{"formula": "MnPdO₄", "sg": "C2/m, No. 12", "case": "2D sheet, 1L", "xc": "r2SCAN+rVV10", "remark": "not the ground state; doubtful", "mh* (harmonic average over directions) [m_0]": 3.335}
{"formula": "Ca₂Mg₃Ir", "sg": "P6₃/mmc, No. 194", "case": "La-on-Ca substitution, substituted fraction x = 1/12", "xc": "vdW-DF", "mean density of states in a window of roughly ±0.4 eV centred on EF [states/eV per atom]": 0.599}
{"formula": "ThCrS3", "sg": "Pnma", "xc": "rVV10+SOC", "remark": "not the ground state", "net magnetic moment μ [μB per atom]": 0.41}
{"formula": "Ba₃Gd₄O₉", "sg": "R3, No. 146", "case": "neutral Gd monovacancy (site 1 of 4), 32-atom simulation cell, with respect to the elemental phases", "xc": "DFT (r2SCAN)", "E_form [eV]": 12.16}
{"formula": "SnGe₂Te₃", "sg": "Cm, No. 8", "case": "C-on-Ge substitution (site 4 of 4), substituted fraction x = 1/12", "xc": "hybrid DFT (HSE06)", "theoretical largest gap near EF [eV]": 0.384, "theoretical energy of the lowest unoccupied state relative to the highest occupied state [eV]": 0.384}
{"formula": "CrRh₅", "sg": "Cmmm, No. 65", "xc": "SevenNet-l3i5 (machine-learned potential)", "min. optical phonon freq. at Γ (imag. as negative) [cm-1]": 95.21}
{"formula": "LaPdPb", "sg": "P31m, No. 157", "case": "In-on-Pb substitution, substituted fraction x = 1/9", "xc": "DFT (PBEsol)", "mean density of states in a window of roughly ±0.4 eV centred on EF [states/eV per atom]": 0.438}
{"formula": "Nb3In", "sg": "Pm-3n", "case": "Hf substituting for Nb, 1 in 24", "xc": "hybrid DFT (HSE06)", "remark": "doubtful: the cell isn't fully relaxed", "ΔE_sub [eV]": -0.38}
{"formula": "B2 TiRu", "case": "As-on-Ru substitution, substituted fraction x = 1/16", "xc": "r2SCAN+D3(BJ)-ATM+SOC", "remark": "doubtful: it includes the strain energy of another functional's geometry", "ΔE_sub [eV]": 1.45}
{"formula": "Y₂Co₁₂P₇", "sg": "P6̄, No. 174", "case": "Ta-on-Y substitution (15-fold site), substituted fraction x = 1/4", "xc": "r2SCAN+rVV10", "remark": "doubtful: it includes the strain energy of another functional's geometry", "ΔE_sub [eV]": 1.77}
{"formula": "In3BiTe4", "sg": "I4/mmm", "case": "(100) surface, 15.6 Å film", "xc": "hybrid DFT (HSE06)", "theoretical band gap [eV]": 0.00}
{"formula": "Ti₂AgAl₃(112̄0) surface", "sg": "P3m1, No. 156", "case": "8.7 Å thick layer", "xc": "DFT (PBEsol)", "mean density of states in a window of roughly ±0.2 eV centred on EF [states/eV per atom]": 0.817}
{"formula": "BaAuGe(112̄0) surface", "sg": "P6̄m2, No. 187", "case": "4.4 Å thick layer", "xc": "r2SCAN+SOC", "mean density of states in a window of roughly ±0.2 eV centred on EF [states/eV per atom]": 1.115}
{"formula": "Li7TaO6", "sg": "R3", "xc": "DFT (r2SCAN)", "a [Å]": 5.516, "unit cell dimension c [Å]": 14.57}
{"formula": "lithium metatitanate (Li₂TiO₃)", "sg": "C2/c, No. 15", "case": "neutral Li monovacancy (site 2 of 2), 36-atom simulation cell", "xc": "DFT (PBEsol)", "remark": "doubtful", "net spin magnetic moment per cell [μB]": 0.271, "maximum spin magnetic moment on a single atom [μB]": 0.022}
{"formula": "SrAgIn₂(112̄0) surface", "sg": "R3̄m, No. 166", "case": "4.7 Å thick layer", "xc": "DFT (PBEsol)", "mean density of states in a window of roughly ±0.2 eV centred on EF [states/eV per atom]": 0.930}